Calculated properties

Within HSE06-D3//r2SCAN+rVV10, ZrCl4 on the α-cristobalite SiO2(101) facet with 4.9 Si–H bonds per nm² (molecularly adsorbed at 0.61 per nm²) (remark: not checked against measurements) is found to have an adsorption energy (negative if bound) of -0.53 eV.
Within binary-encounter-Bethe (BEB) theory on Hartree-Fock orbitals with an ωB97M-V threshold, gaseous MgCp(OtBu) (name: (tert-butoxo)(cyclopentadienyl)magnesium) (remark: this method missed its lab check) is found to have a σ_max (total electron-impact ionization) of 25.9 Å².
The etch step (*Ge)2(*GeH)Ge• + CHF3(g) → (*Ge)2(*GeH)GeF + CHF2(g) (the dangling bond taking F from CHF3) on H-terminated Ge(100)-(2×1) (one H per dimer atom) (1.28 nm² surface cell) was studied in RPBE//r2SCAN+rVV10 (remark: not checked against measurements), where its pre-reaction adsorption energy (negative = favorable) equals 0.16 eV, its E(separated products) − E(separated reactants) equals 0.62 eV, its adsorbed product complex energy with respect to the isolated reactants equals 0.77 eV and its desorption energy of the gas-phase product equals -0.15 eV.
Within r2SCAN+rVV10, an S atom (bonded to 3 Ru of the surface) of adsorbed atomic S on Ru(0001), with a quarter layer of O in hcp hollows (2×2) (coverage 0.99 per nm²) is found to have an adsorbate–substrate bond distance d(S–Ru) of 2.31 angstrom and a perpendicular height above the outermost heavy atom of the adsorbate-free substrate of 0.7 angstrom.
An ordered monolayer of the alcohol C10H5F17O (R-OH → RO* + H*, R = 1H,1H,2H,2H-perfluorodecyl, H* on a surface anion) on clean (100) facet of MgO (3.25 molecules/nm², 2 per cell) was studied in BEEF-vdW on rev-vdW-DF2 geometries (remark: this kind of calculation missed its lab check; such changes were mostly too negative; protons moved, so the layer isn't quite the equation's product), where its coating-induced vacuum level shift without band bending equals 1.03 eV.
Within LAK on r2SCAN geometries, a Zn atom (bonded to 4 O; 3.70 Å from the defect) at interstitial H (charge -1; as H on metal; nearest metals Ga at 1.5 Å, Zn at 2.3 Å, Ga at 3.1 Å, Ga at 3.2 Å and Ga at 3.2 Å) in amorphous In-Ga-Zn-O (In:Ga:Zn = 1:2:1) (remark: such values missed their lab check; a learned potential made the glass; usually not the lowest form at this charge) is found to have a ⁶⁷Zn quadrupolar coupling constant C_Q of 19.8 MHz.
P trapped at a vacancy of O in IrO2 (P42/mnm) (P next to 3 Ir and 1 O) was studied in r2SCAN meta-GGA (remark: rough, from a coarse k-mesh), where its trace of the relaxation volume tensor equals 10.7 Å3.
W in an interstitial position in ordered GeSe0.75S0.25 (P-1, triclinic) (ordered compound, μi set to the pure elements) was studied in HSE06 hybrid DFT (remark: a lower state may be missing; a hybrid suits this metal reservoir poorly; not checked against measurements), where its E_f(q = 0, EF = E_VBM) equals 3.19 eV, its E_f(q = -2, EF = E_VBM) equals 5.35 eV and its E_f(q = -3, EF = E_VBM) equals 6.80 eV.
Migration of the Cu interstitial in ZrSiO4 (I41/amd, tetragonal) (path: the lowest for long-range travel along one line, charge +2) was studied in r2SCAN meta-GGA (remark: the supercell may bias an open shell's anisotropy; not checked against measurements), where its migration barrier at a hydrostatic volumetric strain of -1.5% equals 0.327 eV, its migration barrier at a hydrostatic volumetric strain of +1.5% equals 0.295 eV, its Em at -2% biaxial (001) in-plane strain equals 0.364 eV, its Em at +2% biaxial (001) in-plane strain equals 0.262 eV, its migration energy at -1% strain under uniaxial stress along [100], most favorable orientation equals 0.344 eV and its migration energy at +1% strain under uniaxial stress along [100], most favorable orientation equals 0.318 eV.
AlI3* → AlI2* + I* on Al/Sc-terminated Al3Sc(111) with 3.0 (Cp) per nm² already adsorbed (surface cell area 2.03 nm²) was studied in harmonic transition-state theory on r2SCAN+rVV10//rev-vdW-DF2 (remark: the same calculation in rev-vdW-DF2 missed its lab check on clean surfaces' barriers; may include a further rebuilding of the surface; any barrier to entering the layer is left out; may be too fast, as any rise to the separated fragments isn't counted), where its base-10 logarithm of the reaction probability per incident gas molecule at 300 °C, if not blocked by the layer equals -0.4.
The reaction Y* + 3 Hdmae(g) → Y vacancy holding 3 H + Y(dmae)3(g) (dmae = 2-dimethylaminoethoxide) at a top Y atom (originally bonded to 5 O) on bare bixbyite-type Y2O3(111) (1.94 nm² surface cell) was studied in r2SCAN+rVV10 (remark: this method missed its lab check on which materials etch), where its overall reaction energy per atom removed equals -0.36 eV.
N on O's site next to Zn on Al's site in α-Al2O3 (R-3c) (charge +1, spin 1/2, about C1 symmetry, nucleus: N with 1 O at 1.42 Å, 2 Al at 1.94 to 2.03 Å and 1 Zn at 2.22 Å, part of the defect and with the most spin) was studied in HSE06 hybrid DFT (remark: this charge is never the stable one), where its l = 1 component of the spin population in the atom's PAW sphere equals 0.497 electrons.